First-principles data

Ti2N in P42/mnm, #136, germanium atom occupying a nitrogen lattice site (Ge_N) by DFT-r2SCAN -> magnetic moment on the Ge atom 0.0 μB, defect relaxation volume 19.8 Å3, closest Ge-Ti contact 2.30 angstrom